DFT results

crystal	case	theory	remark	mean Al ECoN	average Al–ligand distance in the first coordination shell [Å]	average Bader charge of Al [e]	closest Al···Al contact distance [Å]	nearest oxygen vacancy–aluminum distance [Å]	average change in bond vectors far from the dopants [Å]
isolated slab with 6 metal-atom layers built from bulk P21/c HfO2 in the (-111) orientation	bare, doped with 2 Al for Hf and 1 O vacancy per 44 Å² cell, dopants in the outermost cation layer	r²SCAN+rVV10	not checked against measurements	4.0	1.801	2.48	3.36	2.15	0.01